Calculated properties

Within optB88-vdW, AlAs3GaIn in C2221 (remark: doubtful: it includes the strain energy of another functional's geometry) is found to have a ΔHf of -0.36 eV/atom. InTi2Zn in P4/mmm was studied in hybrid DFT (HSE06), where its ΔHf equals -0.19 eV/atom.